compound, space group, system, functional, remark, result
orthorhombic PtLa₂Si₂Ge, "Pmm2, #25", -, PET-OMat-S (machine-learned potential), -, "maximum zone-centre vibrational frequency of the computational cell 376.0 1/cm; E_mix (ref. La₂PtGe₃ and La₂PtSi₃, both Pmm2) -6.827 meV atom⁻¹"
monoclinic YKSe₂, "C2/m, #12", -, GGA-PBEsol, doubtful: it relaxed to a cell whose proportions differ from the given one's by over 8%, maximum zone-centre vibrational frequency of the computational cell 218.7 1/cm
tetragonal CrRb₂F₅, "P4/mmm, #123", +4.5% (001) biaxial strain, PET-OMat-S+D3(BJ) (machine-learned potential), -, "maximum zone-centre vibrational frequency of the computational cell 606.7 1/cm; strain energy 9.648 meV atom⁻¹; average in-plane normal stress (+ tensile, − compressive) 1.639 GPa"
monoclinic YLa₃O₈, "Cm, #8", -, HSE, -, "maximum zone-centre vibrational frequency of the computational cell 917.4 1/cm; E_mix (ref. LaO₂ and YO₂, both Amm2) -0.696 meV atom⁻¹"